Simulation summary

Ni2GeSi(001) slab (P21/m), 5.7-Å-thick slab / DFT (PBEsol) / surface energy σ 1.62 J m⁻²
HfZrN2 (P4/mmm), neutral Zr-on-Hf antisite, under -0.8% of biaxial strain in the (001) plane, 32-atom cell / SCAN / N(E) within ~0.4 eV of EF 0.286 states/eV per atom
PbSiC2 (R3m), (11-20) surface, 5.1 Å film / DFT (PBEsol) / electron work function 4.79 eV
rock-salt NbC (Fm-3m), (001) surface, 9.0 Å film / DFT (PBE) / ⟨dNN⟩ 2.145 Å / slab thickness between the outermost nuclei 6.801 Å / shortest interatomic distance 2.049 Å
2H-SiGe(10-10) slab, 10.2 Å layer with hydrogen surface passivation / HSE06@PBE (remark: doubtful: the k-mesh, or the interpolation on it, may be too coarse) / calculated bandgap 1.47 eV; vs measured: Si0.5Ge0.5 (alloy, amorphous): optical gap 1.43 eV (film, hydrogenated a-Si,Ge:H, about 50 at.% Ge, magnetron sputtered, Tauc plot)
K9Te3H2F (P-3m1), Cl substituting for Te (site 2 of 2), 1 in 6 / DFT (PBEsol) / mean dopant-site bond length (CN = 12) 3.587 Å / relative change in volume per atom 3.007 %
orthorhombic zinc germanium nitride(100) slab (Pna21), 8.2-Å-thick slab / HSE06@PBE / CBM depth below vacuum 4.07 eV
hexagonal hafnium diboride, neutral interstitial hydrogen atom, 24-atom cell, Hf-rich growth conditions / MS2 (remark: doubtful: it includes the strain energy of another functional's geometry) / formation energy 1.76 eV
Zr2HfGeO8 (I-4) / rSCAN (remark: doubtful: it includes the strain energy of another functional's geometry) / E_f -3.36 eV/atom
aluminum oxide(010) slab (Pnnm), 19.4-Å-thick slab / HSE06@PBE / valence band maximum below the vacuum level 8.82 eV
Ga2PAs (C2/m) / MACE-MPA-0 (machine-learned potential) / E_f -0.25 eV/atom
ZnCd3S3Se (Amm2) / r2SCAN meta-GGA / E_f -0.83 eV/atom